Simulation summary

amorphous 5:1:6 indium-gallium-zinc oxide, In atom (bonded to 6 O; 3.24 Å from the defect) at interstitial H (charge -1; as a hydroxyl; nearest metals Zn at 2.3 Å, In at 2.5 Å, Ga at 2.8 Å, In at 3.0 Å and Zn at 3.2 Å) by HSE06 on r2SCAN geometries (remark: such values missed their lab check, which had only other elements; a learned potential made the glass; it may ionize in a larger cell; metals trap two of the electrons, and in HSE06 such forms are almost never as stable as charge +1; includes a lasting rearrangement of the glass; the sign means little, as η is near 1) => C_Q(¹¹⁵In) -120 MHz
Pb-doped BaTiO3 perovskite (4 Pb replacing Ba per 8 f.u.), one special quasirandom structure relaxed to zero stress, space group P42mc, pseudocubic a ≤ b ≤ c by LDA (remark: not checked against measurements; the cell is polar, so this may be a frozen ferroelectric's response; includes local shifts around the defects) => P_ion (formal charges) 32.4 μC/cm²
hydrogenated amorphous silicon (a-Si:H) containing 10% hydrogen (H12Si108 supercell), reaction Si-H + H2S → Si-SH + H2 of one molecule with one Si-H bond, bond length 1.49 Å at one typical site, Si under attack bonded to 1 H and 3 Si, leaving H to 1 Si by r2SCAN+rVV10 (remark: barely checked against measurements; a learned potential made the glass; other bonds change too; some cells of the glass have a lower form; probably about 0.2 eV too low, to judge by coupled cluster on molecules) => relative TS energy ΔETS (w.r.t. the gas-phase reactant and guest-free glass) 2.00 eV
amorphous In-Zn oxide (In:Zn = 1:5), Zn atom (bonded to 4 O at 1.93 to 2.05 Å), defect-free, quenched sample 5 by HSE06 on r2SCAN geometries (remark: such values missed their lab check; a learned potential made the glass) => ⁶⁷Zn NQCC (C_Q) 13.7 MHz